First-principles data

Compound & System & Theory & Remark & Bader charge of the attacked Ge [e] & Bader charge of the leaving Se [e] & Bader charge of the molecule's O [e] & Bader charge of the transferred H [e] \\
\hline
amorphous GeSe2 & reaction Ge-Se + H2O → Ge-OH + H-Se of one molecule with one Ge-Se bond, at one 2.4 Å bond picked as typical, with the attacked Ge bonded to 4 Se, and the leaving Se to 2 Ge at an angle of 101° to the bond, in the product & r2SCAN+rVV10 & a learned potential made the glass & 1.36 & -0.19 & -1.27 & -0.03 \\